DFT results

We ran r2SCAN+rVV10 on TiN(001) on Sr-ended SrZrO3(101) (orthorhombic perovskite structure) (remark: this method failed a lab check: a work of adhesion's change between two substrates) and found that its work of separation is 1.00 J/m^2, its work of adhesion (capped at twice the metal surface energy) is 1.00 J/m^2 and its contact angle θ is 116 degrees.